Simulation summary

Task: estimate the DFT-r2SCAN result for the MgCd3S4 (331) surface [#215].
Answer: surface energy per unit area 0.66 J m-2

Q: What does DFT-r2SCAN give for the (010) surface of Mg2InAsN4 [Pmn21]?
A: The ionization energy is 4.80 eV.

Task: estimate the DFT-r2SCAN result for the Ba3Ga2Al3 (0001) surface [#194].
Answer: E_vac − E_F 2.33 eV

Task: estimate the DFT-r2SCAN result for AlB2-type terbium diboride.
Answer: formation energy per atom -0.61 eV/atom